Calculated properties

| Crystal | Case | Method | d(H–As) at the TS (bond formed) [angstrom] | R(C-H) in the transition-state geometry, bond broken [angstrom] | TS bond length of the shorter of the two Ga–C bonds that are cleaved [angstrom] | Transition-state interatomic distance of the Ga–C bond broken in the reaction, larger of two values [angstrom] | Lower bound on the imaginary frequency of the transition state [cm-1] |
|---|---|---|---|---|---|---|---|
| otherwise clean GaAs(110) | reaction C2H5* → H* + C2H4(g) (β-hydride elimination; the group's β H atom goes to a surface As atom that is bonded to its site) at two bonded surface atoms (Ga-C2H5 and bare As), 1.35 nm² cell | r2SCAN+rVV10 | 1.61 | 1.79 | 2.06 | 2.88 | 788 |